First-principles data

Q: What does DFT (r2SCAN) give for monoclinic Ag3Zn7Ga2 [P2/m, No. 10]?
A: The CIE L* is 92, the a* value is 0.00, the CIELAB b* (+ yellow, − blue) is -1 and the chroma C* is 1.

Task: estimate the DFT (r2SCAN) result for HfGe [P63/mmc].
Answer: Hf-5d N(EF) per eV per Hf atom 0.20, Ge-4s N(EF) per eV per Ge atom 0.002 and Ge-4p N(EF) per eV per Ge atom 0.027

Q: What does DFT (r2SCAN) give for monoclinic NH4ScAs2O7 [P2_1/c, No. 14]?
A: The E(VB) − E(VB−1) is 0.00 eV.

Q: What does r2SCAN+rVV10 give for trigonal ordered Hg0.8Cd0.2Te [P3m1, No. 156]?
A: The Te 5p electron count per atom (filled states) is 4.9 and the Te 5p-band center vs. EF (occupied states) is -2.43 eV.